First-principles data

GW (G0W0@PBE) predicts that tetragonal HgZnTe2 (space group #115) has a calculated direct gap E_g,dir of 0.679 eV. HSE06 predicts that trigonal CdHgSTe (space group #156) (+2.4% uniaxial strain along [0001]) has a calculated direct gap E_g,dir of 0.251 eV. r2SCAN predicts that trigonal ZrSnS4 (space group #164) has a calculated direct gap E_g,dir of 1.954 eV. GW (G0W0@PBEsol) predicts that hexagonal Li3As (space group #194) (on the lattice of Li3Sb) has a calculated direct gap E_g,dir of 1.695 eV. HSE06@PBE gives rhombohedral SiC (space group #166) (+1.6% uniaxial strain along [11-20]) a calculated direct gap E_g,dir of 2.683 eV. When unstrained SiC (cubic, F-43m) is measured, the smallest direct gap is 6.0 eV (300 K). HSE06@PBE gives Na4Cl3Br (space group I4/mmm) a calculated direct gap E_g,dir of 5.914 eV. HSE06 gives monoclinic SiGe5N8 (space group #9) a calculated direct gap E_g,dir of 4.322 eV. TPSS predicts that monoclinic GeSiO4 (space group #4) (-3.6% biaxial strain in the (100) plane, other dimensions held) has a calculated direct gap E_g,dir of 4.076 eV. PBEsol gives monoclinic HfTiSi8C10 (space group #8) a calculated direct gap E_g,dir of 0.942 eV. HSE06@PBE gives a 2D form of SnSSe a calculated direct gap E_g,dir of 2.162 eV. GW (G0W0@PBE) predicts that tetragonal Mg2SO (space group #123) (+1% biaxial strain in the (001) plane) has a calculated direct gap E_g,dir of 4.612 eV. AM05 predicts that trigonal BeCdO2 (space group #156) has a calculated direct gap E_g,dir of 0.716 eV. SCAN predicts that tetragonal PbS2 (space group #140) (-1% biaxial strain in the (100) plane) has a calculated direct gap E_g,dir of 0.974 eV. HSE06 gives hexagonal B2NAs (space group #187) a calculated direct gap E_g,dir of 0.791 eV. GW (G0W0@PBE) gives trigonal Zn4SSe2Te (space group #156) (+2.4% biaxial strain in the (0001) plane) a calculated direct gap E_g,dir of 1.243 eV. HSE06@PBE gives PbMgSSe (space group P3m1) a calculated direct gap E_g,dir of 1.602 eV.